* rhombohedral AlInGa2O6 (R3): MACE-MPA-0 (machine-learned potential) single-crystal elastic constant C44 72.32 GPa, frequency of the highest optical mode at Γ in the computed cell 644.2 cm^-1, mixing enthalpy with respect to R3 AlIn3O6 and R3 AlGa3O6 14.95 meV atom⁻¹, Poisson's ratio (Voigt–Reuss–Hill average) 0.307, polycrystalline longitudinal elastic wave velocity v_l 7.014 km s⁻¹, polycrystalline shear wave velocity 3.704 km s⁻¹
* trigonal NbWSSe3 (P3m1): optB88-vdW single-crystal elastic constant C44 9.19 GPa, Poisson's ratio (Voigt–Reuss–Hill average) 0.265